First-principles data

4H-SiC, vanadium-for-silicon substitution, 4H polytype, quasi-cubic (k) Si site, charge -1, 2 unpaired electrons, no free-carrier scattering, 1e20 defects/cm³ by HSE06 (partly with r2SCAN force constants) + T-matrix and Boltzmann transport (remark: the same calculation in r2SCAN missed its lab check on dopants that give free carriers; the defect's scattering is probably a little low; leaves out scattering by the defect's spin or reorientation; from a small supercell, whose images affect the defect strongly) -> average rate of phonon scattering by defects at 2 THz 0.22 ns⁻¹, average rate of phonon scattering by defects at 3 THz 1.5 ns⁻¹, average rate of phonon scattering by defects at 4 THz 9.3 ns⁻¹, average rate of phonon scattering by defects at 6 THz 240 ns⁻¹, average rate of phonon scattering by defects at 8 THz 92 ns⁻¹, average rate of phonon scattering by defects at 12 THz 66 ns⁻¹
alpha-Al2O3 (R-3c), V on Al's site, charge -1, 3 unpaired electrons, no free-carrier scattering, 1e20 defects/cm³ by PBEsol (partly with r2SCAN force constants) + T-matrix and Boltzmann transport (remark: the same calculation in r2SCAN missed its lab check on dopants that give free carriers; the defect's scattering is probably a little low; leaves out scattering by the defect's spin or reorientation) -> average rate of phonon scattering by defects at 2 THz 0.30 ns⁻¹, average rate of phonon scattering by defects at 3 THz 1.7 ns⁻¹, average rate of phonon scattering by defects at 4 THz 6.9 ns⁻¹, average rate of phonon scattering by defects at 6 THz 69 ns⁻¹, average rate of phonon scattering by defects at 8 THz 86 ns⁻¹, average rate of phonon scattering by defects at 12 THz 100 ns⁻¹